Calculated properties

We ran PBEsol+DMFT at 600 K with no U on the anions, paramagnetic, from the conductivity under 0.5 eV on FePrN2 (Cmcm) (double counting: following, bands: pbesol, kelvin: 600, wavelength: 633) (remark: as a metal, which may be false) and found that its plasma energy from the DMFT conductivity integrated up to 0.5 eV is 3.67 eV.
When ReNaN2 (P63/mmc) is calculated with DFT-HSE06, the calculated energy gap is 0.7 eV.
When Fe2SrO4 (P21) is calculated with DFT-r2SCAN, the largest site-resolved magnetic moment is 3.50 μB, the saturation magnetisation μ_0M_s is 0.00 T and the energy by which FM order is favored over the best competing order is -418 meV per magnetic atom.
We ran DFT-HSE06 on SiSF8 (R3) and found that its calculated minimum direct band gap is 7.17 eV.
When a (131) slab of Mo4Ta5B2 (Cmmm) is calculated with DFT-r2SCAN, the γ_surf is 3.1 J m⁻².
When Ca4ZnAl2Si3Te2 (P63/mmc) is calculated with DFT-HSE06, the ρ is 3.47 g/cm^3 and the ΔE vs. competing phases is 29 meV atom⁻¹.
When V3FeO8 (Amm2) is calculated with r2SCAN+U, the bulk modulus B is 165 GPa.
We ran r2SCAN, for the best-conducting or the mean polarisation on CsNdCuTe3 (R3m) and found that its energy ħω_pl of the lowest plasma resonance (highest-conductivity or mean polarisation) is 1.15 eV.
When triberyllium dinitride (Ia-3) is calculated with DFT-r2SCAN, the optical dielectric constant calculated with r2SCAN is 4.31.
We ran r2SCAN+rVV10 on PbHfCl6 (R-3) and found that its magnetic moment is 0.0 Bohr magnetons per atom.
When VCoO4 (P2/c) is calculated with r2SCAN+U, the formation energy per atom is -1.8 eV atom⁻¹.
We ran DFT-PBEsol on a (0001) slab of Sc3B3N (R-3m) and found that its γ_surf is 1.4 J m⁻².
We ran DFT-r2SCAN on AlLiSiS4 (I-4) and found that its volume per atom is 21 Å³ per atom.
We ran DFT-r2SCAN on the (041) surface of MgMnB4 (Pbam) and found that its workfunction is 4.5 eV.
When Ag2CsAs (I41/amd) is calculated with HSE06+D3, the volume per atom is 33 Å³ per atom.
When HgMg17Si9 (R3) (temperature: 300, bands: hse06, carriers: holes, doping: 19) is calculated with strained cells' levels (r2SCAN, without spin-orbit coupling), the valence-band deformation potential is 2.5 eV.
We ran r2SCAN+D3 on Te2Se (C2) and found that its formation energy per atom is 0.0 eV atom⁻¹.
When the (010) surface of K3TaNb2B6O18 (Pmn21) (another cut) is calculated with DFT-r2SCAN, the γ_surf is 0.5 J m⁻².
We ran DD-RSH-CAM with spin-orbit coupling on MgSrH4 (Cmc21) and found that its offset of the lowest direct gap above the band gap calculated with DD-RSH-CAM is 0.56 eV.
When ScCuO3 (R3c) is calculated with r2SCAN+U, the calculated absorption onset relative to the band gap is 0.16 eV, the optical anisotropy Δn (589 nm) is 0.340 and the RI at 589 nm is 2.64.
We ran DFT-r2SCAN on Ag3TaTe4 (P-43m) and found that its formation energy per atom is -0.3 eV atom⁻¹.
When VPtO4 (Pmc21) is calculated with r2SCAN+U, the formation energy per atom is -1.5 eV atom⁻¹.
We ran DFT-r2SCAN on Cs2Fr2Se (R-3m) and found that its magnetic moment is 0.0 Bohr magnetons per atom.
When Mg4YLi3 (Im-3m) is calculated with DFT-r2SCAN, the calculated energy gap is 0.0 eV.